First-principles data

- Sc4TaS2 (Cmcm, no. 63): DFT (PBEsol) transverse speed of sound in a polycrystal 2.771 km/s, elastic Debye temperature 342.6 K
- KLiZnTe2 (C2/m, no. 12): DFT (PBEsol) transverse speed of sound in a polycrystal 1.540 km/s, elastic Debye temperature 167.3 K
- Cd4Hg6Se4TeS5 (Pm): Stillinger-Weber (force field) transverse speed of sound in a polycrystal 1.894 km/s, elastic Debye temperature 210.3 K
- Na4SiCN4 (C2/m, no. 12): DFT (PBEsol) transverse speed of sound in a polycrystal 2.938 km/s, elastic Debye temperature 403.1 K
- Ta8PdPt (P-1, no. 2): PET-MAD-S 1.6 (machine-learned potential) transverse speed of sound in a polycrystal 2.000 km/s, elastic Debye temperature 257.7 K
- Ag3Sc2AlO6 (C2/m, no. 12): MACE-MPA-0+D3(BJ) (machine-learned potential) transverse speed of sound in a polycrystal 3.085 km/s, elastic Debye temperature 439.0 K
- Zr5Ti3Au2Ag2 (Imm2, no. 44): PET-OMat-S (machine-learned potential) transverse speed of sound in a polycrystal 2.154 km/s, elastic Debye temperature 265.5 K
- BaSrBi2NiTe2O12 (R3, no. 146): SevenNet-l3i5 (machine-learned potential) transverse speed of sound in a polycrystal 2.411 km/s, elastic Debye temperature 333.4 K
- La6Li6BiSb7 (R3, no. 146): MACE-MPA-0 (machine-learned potential) transverse speed of sound in a polycrystal 2.082 km/s, elastic Debye temperature 231.6 K
- B4As3P (P63mc): PET-MAD-S 1.6 (machine-learned potential) transverse speed of sound in a polycrystal 5.218 km/s, elastic Debye temperature 722.2 K
- Pd3PtSe8 (R-3, no. 148): DFT (PBEsol) transverse speed of sound in a polycrystal 1.775 km/s, elastic Debye temperature 222.3 K
- Cs2TaBr2Cl2I2 (Fmmm, no. 69): DFT (PBEsol) transverse speed of sound in a polycrystal 1.152 km/s, elastic Debye temperature 115.2 K
- CuAg3Ge4P4S4 (R3m, no. 160): DFT (PBEsol) transverse speed of sound in a polycrystal 2.348 km/s, elastic Debye temperature 287.1 K
- BaSr2Pd2Cd2 (C2/c, no. 15): PET-OMat-S (machine-learned potential) transverse speed of sound in a polycrystal 1.507 km/s, elastic Debye temperature 159.7 K
- Cs4Na2Li2Te3Se (Fmm2, no. 42): PET-OMat-S+D3(BJ) (machine-learned potential) transverse speed of sound in a polycrystal 1.427 km/s, elastic Debye temperature 144.8 K
- Ba2ZnPAs (P2_1/m, no. 11): DFT (PBEsol) transverse speed of sound in a polycrystal 1.641 km/s, elastic Debye temperature 175.3 K